DFT results

β-Ti3Au in Pm-3n, Zr substituting for Au, 1 in 8 by r²SCAN => DOS near EF (about ±0.4 eV) 1.147 states/eV per atom
MgCd₂ZnO₄ in #8, neutral Cd vacancy (site 4 of 4), supercell size: 32 atoms, reference: pure elements by PET-OMat-S (machine-learned potential) => defect formation enthalpy ΔHf 4.68 eV
perovskite CaSnO₃, Na-for-Ca substitution, 1 out of 8 by DD-r2SCANH => calculated maximum gap around the Fermi energy 3.827 eV, calculated electronic gap between occupied and empty levels 1.056 eV, net spin magnetic moment per cell 1 μB, maximum local spin moment 0.417 μB; vs experiment: undoped CaSnO3 (perovskite, Pnma): optical gap = 4.44 eV
TaIr in #51 by BLYP => calculated band-gap energy 0.00 eV
WTe2, sheet by HSE => electron affinity (EA) 3.60 eV
Heusler ScPd2In in Fm-3m, (110) surface, 9.2 Å film by HISS => DOS near EF (about ±0.2 eV) 0.324 states/eV per atom
MgYIn in #157, Mn-for-Mg substitution, 1 out of 9 by r²SCAN (remark: doubtful: it includes the strain energy of another functional's geometry) => substitutional energy 0.48 eV
MnFeNi₆ in #123, neutral Ni vacancy (next to 2 Fe, 2 Mn and 8 Ni), 32-atom simulation cell by r²SCAN => DOS near EF (about ±0.4 eV) 0.550 states/eV per atom, spin polarization near the Fermi level -41.97 %, net spin magnetic moment per cell 41.84 μB, maximum local spin moment 3.667 μB
ordered Ge₀.₂₅Si₀.₇₅(100) in #59, H-capped slab of thickness 11.7 Å by HISS => electron affinity (EA) 3.29 eV
PdNi₂B(010) in #63, 8.3-Å-thick slab by optB88-vdW => work function φ 4.70 eV
D019 Ti₃Sn(0001), 9.4-Å-thick slab by LDA => DOS near EF (about ±0.2 eV) 1.466 states/eV per atom
Mn₃Ni₂ in #123 by AM05 => calculated band-gap energy 0.00 eV
In₅N₂PAs₂ in #44 by HSE (remark: doubtful: it includes the strain energy of another functional's geometry) => formation enthalpy -0.03 eV per atom
BiTeS(001) in #12, 16.9-Å-thick slab by HSE => E_vac − E_VBM 4.73 eV
Mg2ZnO3 in P-3m1, Ag substituting for Zn, 1 in 4 by GGA-PBEsol => substitutional energy 3.66 eV
Ru₃PtGa₄(101̄0) in #166, 6.1-Å-thick slab by r²SCAN => calculated band-gap energy 0.00 eV
MoIr₅(010) in #12, 5.8-Å-thick slab by HSE12+SOC => DOS near EF (about ±0.2 eV) 0.690 states/eV per atom
Rh5Sn in Cmmm, (010) surface, 17.4 Å film by GGA-PBEsol => DOS near EF (about ±0.2 eV) 1.263 states/eV per atom
Sr₄Bi₂O in #11, H-for-O substitution, 1 out of 4 by r²SCAN => a-axis lattice constant 7.089 Å, cell parameter along the b axis 7.413 Å, lattice constant c 9.825 Å, average distance from the impurity site to the 4 nearest atoms 2.461 Å, relative change in volume per atom -0.111 %
SnSi₆C₇ in #146 by PET-OMat-S (machine-learned potential) => bulk modulus B 192 GPa
YbMgGe(100) in #62, 3.6-Å-thick slab by r²SCAN => mean distance to the closest neighbouring atom 2.769 Å, film thickness (nucleus to nucleus) 2.664 Å, minimum nearest-neighbour distance 2.699 Å
La₄Pd₄Zn₃Sn in #6 by PET-MAD-S 1.6 (machine-learned potential) => polycrystalline shear modulus in the Voigt-Reuss-Hill approximation 18.43 GPa, polycrystalline Young's modulus (Hill) 50.58 GPa, ω_max(Γ) of the simulation cell 162.2 cm^-1, formation energy referenced to the Pnma phases of LaPdZn and LaPdSn 18.81 meV/atom, VRH Poisson's ratio 0.373, aggregate compressional wave velocity VP 3.360 km/s
NbAu₂ in #191 by r²SCAN => DOS near EF (about ±0.4 eV) 0.343 states/eV per atom
Co₂Pt₆Ni(010) in #69, 16.8-Å-thick slab by BEEF-vdW (remark: doubtful: it includes the strain energy of another functional's geometry) => γ_surf 1.56 J/m²
BaCo₂B₂(101) in #139, 13.7-Å-thick slab by r2SCAN+rVV10 => DOS near EF (about ±0.2 eV) 0.423 states/eV per atom
ZrMoO₄ in #141, vanadium-for-Zr substitution, 1 out of 4 by r²SCAN => a-axis lattice constant 4.967 Å, lattice constant c 9.927 Å, average distance from the impurity site to the 8 nearest atoms 2.131 Å, relative change in volume per atom -2.684 %
Ba₈Au₂P(010) in #12, 9.9-Å-thick slab by r²SCAN => work function φ 2.18 eV
rock-salt ZrC, Cd-for-Zr substitution, 1 out of 16 by r2SCAN+D3(BJ)-ATM => DOS near EF (about ±0.4 eV) 0.227 states/eV per atom
TaNb2 in Cmmm, (010) surface, 20.8 Å film by HSE (remark: doubtful: it includes the strain energy of another functional's geometry) => γ_surf 2.49 J/m²
La₃InO₆ in #36, P-for-O substitution (site 4 of 4), 1 out of 24 by GGA-PBEsol => substitutional energy 5.49 eV
In3GaTeSe2S in Pm by r²SCAN => calculated band-gap energy 0.99 eV
Zr₃CrAl₂C₂ in #156, neutral Al antisite on the Zr site (site 1 of 3), 32-atom simulation cell by HSE => DOS near EF (about ±0.4 eV) 0.268 states/eV per atom, spin polarization near the Fermi level -4.86 %, net spin magnetic moment per cell 8.785 μB, maximum local spin moment 2.533 μB